1. orthorhombic Hg<sub>4</sub>GaVO<sub>8</sub> (mercury gallium vanadium oxide) (space group F222), shear strain of +3.6% between the [001] and [010] directions: PET-OMAD-S+D3(BJ) (machine-learned potential) strain energy per atom 0.244 meV/atom, τ<sub>shear</sub> 0.163 GPa